compound	symmetry	case	functional	remark	theoretical VBM–CBM gap [eV]
Mg3BeO4	P63mc	-	PBEsol	-	3.72
Ta3TiW2C3	P3m1, no. 156	-	r2SCAN+rVV10	-	0.00
Nb2W3Mo4	P-3m1, no. 164	-0.5% (0001) biaxial strain	r2SCAN	-	0.00
ordered Rb0.5K0.5CaP	P4mm, no. 99	with the lattice vectors of RbKCa2As2	TPSSh	-	1.98
Pd5Ge2Si3	P4/mmm	-	PBEsol	-	0.00
CdZn3Te4	R3m	+3% uniaxial strain along [11-20]	GW (G0W0@r2SCAN)	-	2.03
LiPtGa	P6_3/mmc, no. 194	with the lattice vectors of ZrPtGa	PBEsol	-	0.00
ordered Si0.5Ge0.5SSe	P2_1, no. 4	-	DD-RSH-CAM	-	3.72
La4N2S3	C2/c, no. 15	uniaxial strain ∥ [010]: +3%	DD-PBE0	-	2.75
BiInO3 (bismuth indate)	R-3, no. 148	-	HSE06	-	2.85
NaS (disodium disulfide)	P-6m2, no. 187	-	RS-DDH	-	2.65
Rb2Pt	Fm-3m	on the lattice of K2Pt	HSE06	-	2.39
Hf2TaIr	P4/mmm	on the lattice of Hf2TaNi	HSE06	-	0.00
Ga2AlPAs2	I-4m2, no. 119	-	r2SCAN0	-	2.90
Ba2SnPbO6	Fm-3m, no. 225	-	HSE06	-	0.99
TlPF6	R-3	on the lattice of TlAsF6	PBEsol	doubtful: two programs disagree under PBEsol	6.12